## reaction NbO(NH2)(g) + e⁻ → Nb(NH2)⁺(g) + O(g) + 2e⁻
B2GP-PLYP-D3(BJ)//ωB97X-D3(BJ) results
remark: not checked against measurements
thermodynamic energy threshold E_thr at 0 K: 14.04 eV